First-principles data

Formula; Symmetry; Theory; Result
Au(BF4)F; No. 85; r2SCAN; "energy above hull 34 meV/atom; cohesive energy 4.12 eV/atom; density 5.50 g/cm³; formation energy with spin-orbit coupling -2.128 eV/atom"
LaPTe; Pnma; r²SCAN+rVV10; volume 27 Å³/atom
Ba2Pt3ZnSn4; No. 115; r2SCAN; "quadrupole coupling size (Zn) 6.33 MHz; highest NQR line (Zn) 1.90 MHz"
Rb6O(PO4)Cl; F-43m; r²SCAN shifted to the HSE06 gap; "onset of direct absorption at 10 per μm 3.98 eV; direct absorption at 589 nm 0.00 per μm; efficiency of an ideal solar cell 0.5 μm thick by direct absorption 3.2 %"
ScB2C2; No. 55; r2SCAN; "field gradient Vzz (Sc) 1.28 ×10²¹ V/m²; field gradient's asymmetry (Sc) 0.88; quadrupole coupling size (Sc) 6.80 MHz; highest NQR line (Sc) 1.34 MHz"
Ca2Ir2Zn3In; No. 8; r2SCAN; "plasma frequency 3.78 eV; rms Fermi velocity 5.42 ×10⁵ m/s; resistivity times mean free path 20.9 ×10⁻¹⁶ Ω m²; lowest plasma frequency 2.52 eV; highest plasma frequency 4.51 eV; resistivity times mean free path along best axis 15.7 ×10⁻¹⁶ Ω m²"
Tl2ReCl5F; No. 107; r²SCAN+rVV10; "energy above hull 20 meV/atom; cohesive energy 3.56 eV/atom; density 5.89 g/cm³; formation energy with spin-orbit coupling -1.272 eV/atom"
Y3Ru2Ga9; Immm; r2SCAN; "interband ε2 (3 eV) 18; interband ε2 (5 eV) 12"
TaWMn4; No. 164; r2SCAN; states at the Fermi level 0.75 per eV per atom
CuNpO4; P21/c; r²SCAN+U; volume 13 Å³/atom
Al3AsSe3; No. 8; r²SCAN+rVV10; band centre from the valence band top (filled shells, Se 4p) -3.16 eV
Er2Be2GeO7; P-421m; r2SCAN; "electrons per atom (filled shells, Er 5d) 1.1; band centre from the valence band top (filled shells, Er 5d) -2.31 eV; electrons per atom (filled shells, Ge 4s) 0.5; band centre from the valence band top (filled shells, Ge 4s) -7.15 eV; electrons per atom (filled shells, Ge 4p) 1.0; band centre from the valence band top (filled shells, Ge 4p) -4.33 eV"
Ba2CrO5; No. 12; r2SCAN; electron effective mass 11.00 m_e
Sr2Ga2Al; No. 12; r2SCAN; "elastic constant (C11) 68.5 GPa; elastic constant (C12) 19.7 GPa; elastic constant (C13) 24.5 GPa; elastic constant (C22) 80.9 GPa; elastic constant (C23) 22.4 GPa; elastic constant (C33) 71.9 GPa"
Cd3(CO3)(SeO3)(OH)2; Pnma; r²SCAN+rVV10; "electron density of states mass 0.98 m_e; effective density of conduction states at 300 K 2.4e+19 per cm³; distance to the next conduction band 0.64 eV; hole mass 10 m_e; hole density of states mass 9.9 m_e; effective density of valence states at 300 K 7.8e+20 per cm³"
AlVF5; No. 71; r²SCAN+U; hole mass (along a) 7.2 m_e
Ag2Mn2TaS6; No. 12; r2SCAN; largest spin moment within a sphere 3.97 μB
Zr3Rh3Zn2; P63/mcm; r2SCAN; formation energy -0.7 eV/atom
Rb2NiFeSe4; Fddd; r2SCAN; "Curie temperature 387 K; mean field temperature 755 K; Curie Weiss temperature 755 K; magnon bandwidth 363 meV; spin wave stiffness 732 meV Å²; exchange stiffness 2.6 pJ/m"
Zr4Fe7Ge6; No. 229; r2SCAN; states at the Fermi level 0.37 per eV per atom
MnCuZn2; No. 123; r2SCAN; largest spin moment within a sphere 3.86 μB
TaWO5; No. 15; r²SCAN+U; "mean Bader basin volume (Ta) 9.1 Å³; mean Bader basin volume (W) 10.1 Å³; mean Bader basin volume (O) 13.2 Å³"
Li2GeTeO6; R3; r²SCAN shifted to the HSE06 gap; "refractive index at long wavelengths 1.81; electronic permittivity 3.28; refractive index at 589 nm 1.83; birefringence at long wavelengths 0.066; birefringence at 589 nm 0.070; Abbe number 50"
RbTl2CuBr5; No. 108; r²SCAN+U+rVV10; "mean Bader charge (Rb) 0.86 e; mean Bader charge (Tl) 0.72 e; mean Bader charge (Cu) 0.69 e; mean Bader charge (Br) -0.60 e"